r²SCAN run on Pb3AsPO8 (R3m) (remark: doubtful: it includes the strain energy of another functional's geometry) finished: energy of formation = -1.80 eV/atom
vdW-DF run on CoNiIn (P3m1) (remark: doubtful: it includes the strain energy of another functional's geometry) finished: energy of formation = 0.28 eV/atom
PET-OMat-S (machine-learned potential) run on HfTi₃Si₃Ge (Pm) finished: energy of formation = -0.72 eV/atom
PBEsol run on MoCo₈Ni (P3m1) finished: energy of formation = 0.09 eV/atom
revTPSS run on PaN (Fm-3m) finished: energy of formation = -1.73 eV/atom
LDA run on ScAl₃O₆ (R3) (remark: doubtful: it includes the strain energy of another functional's geometry) finished: energy of formation = -3.51 eV/atom
PBEsol run on Ti2NiZn (P4/mmm) finished: energy of formation = -0.27 eV/atom
PBEsol run on RhPtO₄ (Cmmm) (remark: doubtful) finished: energy of formation = -0.75 eV/atom
PBE run on FeCoGeSi (P21) finished: energy of formation = -0.33 eV/atom
r²SCAN run on Ti2HfMoC4 (P2/m) finished: energy of formation = -0.82 eV/atom
MACE-MPA-0+D3(BJ) (machine-learned potential) run on Zn4SSe3 (Cm), Cm order with 46% unlike pairs finished: energy of formation = -0.73 eV/atom
rev-vdW-DF2 run on TiPt₂S₃Se₃ (P3m1) finished: energy of formation = -0.68 eV/atom
PBE+D3 run on Au₃Cu₃Sn₂ (Pmm2) (remark: doubtful: it includes the strain energy of another functional's geometry) finished: energy of formation = -0.06 eV/atom
PBEsol run on Pb₅C₃Ge₂ (P3m1) finished: energy of formation = 1.09 eV/atom
PBE run on ReCu (P4/mmm) finished: energy of formation = 0.39 eV/atom
PBE run on CuCoP (P6̄2m) finished: energy of formation = -0.07 eV/atom
r²SCAN run on KScTi2O6 (Fm-3m) finished: energy of formation = -2.94 eV/atom
PET-OMat-S (machine-learned potential) run on RbPbI₂Br (Pmmm), initial space group P21/m finished: energy of formation = -1.16 eV/atom
PBEsol run on Mg₂TiSiO₆ (R3) (remark: doubtful: it includes the strain energy of another functional's geometry) finished: energy of formation = -2.88 eV/atom
PBE run on TaNbW₂ (C2/m), ordered, space group C2/m, 67% unlike pairs finished: energy of formation = -0.06 eV/atom
PBE run on NbSiC₂ (P6₃mc) (remark: doubtful: it includes the strain energy of another functional's geometry) finished: energy of formation = 0.11 eV/atom
TPSS run on SnTiS₂Se₂ (P3m1) (remark: doubtful: it includes the strain energy of another functional's geometry) finished: energy of formation = -0.59 eV/atom
optB88-vdW run on SnZnO2 (P4mm) finished: energy of formation = -1.42 eV/atom
PET-OMAD-S (machine-learned potential) run on B₂NP (P6̄m2) (remark: doubtful: it includes the strain energy of another functional's geometry) finished: energy of formation = 0.15 eV/atom
r²SCAN run on SrCd₂As₂ (P3̄m1) finished: energy of formation = -0.79 eV/atom
r²SCAN run on Ag₂Hg (P6/mmm) finished: energy of formation = 0.11 eV/atom
rev-vdW-DF2 run on WMoS₄ (Cc) finished: energy of formation = -1.01 eV/atom
LDA run on rutile platinum dioxide (remark: doubtful: it includes the strain energy of another functional's geometry) finished: energy of formation = -0.81 eV/atom; vs experiment: PtO2 (phase not stated): formation enthalpy = -134 kJ/mol (298 K)
PET-OMAD-S (machine-learned potential) run on SnGeSi₁₄ (P4̄2m) finished: energy of formation = 0.04 eV/atom
PBEsol run on CdHgAsBr (R3m) finished: energy of formation = -0.22 eV/atom
SCAN run on RuCo₂PtSi₈ (P4/mmm) (remark: doubtful: it includes the strain energy of another functional's geometry) finished: energy of formation = -0.43 eV/atom
PBE+U run on TlMn3Fe4O12 (C2/m) finished: energy of formation = -1.67 eV/atom